First-principles data

[HSE06@PBE] monoclinic AlBN2 (space group Cm, #8), (010) facet, 5.3 Å slab: theoretical bandgap = 3.13 eV
[GGA-PBEsol] Pb2CO3Br2 (space group P4/mbm), Cl substituting for Br (13-fold site), 1 in 8: theoretical maximum bandgap in the neighbourhood of the Fermi energy = 2.792 eV, theoretical highest occupied to lowest unoccupied eigenvalue gap = 2.792 eV